Simulation summary

rutile GeO2 (P42/mnm) by r2SCAN -> D_calc 6.22 g/cc, E_compound − E_competing phases -472 meV per atom, atomization energy per atom 5.00 eV/atom; vs expt.: density 6.24 g/cm³ (tetragonal), cohesive energy 340.9 kcal/mol (rutile)
TaNi4Pb (P4/nmm, no. 129) by r2SCAN -> shear modulus μ 31 GPa, Young's modulus 83 GPa